DFT results

| formula | space group | case | functional | remark | result |
|---|---|---|---|---|---|
| silicon (001) (clean, 2x1 reconstruction) | - | band of the bend of SiH bonded to Ge and two Si (2 modes per cell) at the reacting site after the step SiH2Cl2(g) → SiHCl2* + H* (at the two atoms of one dimer (bare Si and bare Ge)), computational cell 2.4 nm² in area | r²SCAN+rVV10 | not checked against measurements; this method's intensities are noisy on Si and Ge, and weak ones by twofold or more; the product may have lower forms | IR band intensity per simulation cell (electric field along the surface normal) 0.1 km/mol |
| Al$_{2}$Y | Fd-3m | exchange of a host Al atom with a neighboring Al vacancy, 2.78 Å hop along (0, -0.25, 0.25) in fractional coordinates | DFT-r2SCAN | not checked against measurements | saddle-point energy relative to the initial state 0.93 eV |
| CH3NCH2 adsorbed on Si-terminated C54-TiSi2(111) precovered with 8.8 Si per nm² | - | 1.36 nm² cell | RPBE//rev-vdW-DF2 | the same calculation in rev-vdW-DF2 missed its lab check on clean surfaces | binding energy to the surface (negative if bound) -0.39 eV; change in adsorbate binding energy from the clean surface (positive = weakened, negative = strengthened) 0.38 eV |
| the gas-phase ligand exchange ZrCl4 + BH3 → ZrHCl3 + BH2Cl | - | - | CCSD(T)//ωB97X-D3(BJ) | not checked against measurements | molar reaction enthalpy Δ$_{r}$H at T = 298 K 104.1 kJ mol⁻¹ |
| initially bare Si0.5Ge0.5(100), with buckled dimers (p(2×2)), after adsorbing 3.3 F per nm² | - | 1.23 nm² cell | r²SCAN+rVV10 | from a provisional projection; one random arrangement of the alloy | average F–Si ICOHP of added F bonded to 1 Si -8.00 eV; mean F-Si bond order (ICOBI) for added F bonded to 1 Si 0.66 |
| gas-phase dissociation Me2S2 → SMe + SMe | - | parent molecule: dimethyl disulfide | r²SCAN-D4//ωB97X-D3(BJ) | not checked against measurements | BDE(0 K) 2.63 eV |
| freestanding HfO$_{2}$ thin film with (111) orientation and 5 cation layers derived from the R3 bulk structure | - | indexed with a = 5.1 Å, b = 5.1 Å, c = 5.1 Å, no adsorbates, positive and negative faces defined by the polarization of the unrelaxed slab | LDA on r²SCAN+rVV10 geometries | not checked against measurements; the film left that phase as it relaxed, and what it became depends on the search | surface excess energy per unit area relative to the parent crystal, averaged over both sides 1.159 J/m²; E − E(bulk monoclinic P21/c) 501.5 meV per cation; difference in vacuum energy level, positively poled face minus negatively poled face -2.05 eV |
| Ru(0001) surface with a 1/4 ML p(2×2) oxygen adlayer in hcp hollow sites | - | C atom (bonded to 2 H and 2 C; one of 2 alike) of intact adsorbed 3-hexyne, surface coverage 0.99 nm⁻² | PBEsol ΔSCF on r²SCAN+rVV10 geometries | not checked against measurements | core-level C 1s binding-energy shift (relative to C bonded to 2 H and 2 C in gaseous hexyne, after adding the adsorbate-free surface's work function) -1.31 eV |